{"formula": "sodium indium vanadium oxide Na3InV2O8", "sg": "No. 58", "xc": "r²SCAN", "E_f [eV atom⁻¹]": -2.36}